First-principles data

| Formula | Space group | System | Method | Remark | Result |
|---|---|---|---|---|---|
| Ag$_4$CaPd$_2$ | I4/mmm | - | r2SCAN meta-GGA | - | lowest optical phonon frequency at Γ (imaginary shown as negative) 61.86 cm^-1; ρ$_{ab}$ (phonon-limited, 300 K) 6.384 μΩ-cm; ρ$_{ph}$(300 K) along c 9.764 μΩ-cm; electron-phonon mass enhancement parameter λ 0.154; electronic mean free path at T = 300 K 23.16 nm |
| AlNbRh$_2$ | Fm$\bar{3}$m | - | r2SCAN meta-GGA | doubtful | lowest optical phonon frequency at Γ (imaginary shown as negative) -43.56 cm^-1 |
| BeCl$_4$Cu$_2$ | I$\bar{4}$2m | - | r2SCAN meta-GGA | - | lowest optical phonon frequency at Γ (imaginary shown as negative) 59.33 cm^-1; mean high-frequency relative permittivity 3.478; directionally averaged long-wavelength refractive index 1.865; birefringence Δn (n$_e$ − n$_o$) -0.016 |
| Cd$_2$Hg$_3$Te$_5$ | R3m | -3% (0001) biaxial strain | r2SCAN meta-GGA | - | lowest optical phonon frequency at Γ (imaginary shown as negative) 15.61 cm^-1 |